crystal & system & method & remark & momentum-transfer cross section at 100 eV [Å²] & momentum-transfer cross section at 300 eV [Å²] & momentum-transfer cross section at 1000 eV [Å²] & momentum-transfer cross section at 3000 eV [Å²] \\
\hline
isolated system of one neutral iron atom and one neutral yttrium atom & lowest electronic state found, classical scattering by the repulsive part of the potential, by centre-of-mass energy & scalar-relativistic ωB97M-V & not checked against measurements & 3.57 & 2.33 & 1.34 & 0.688 \\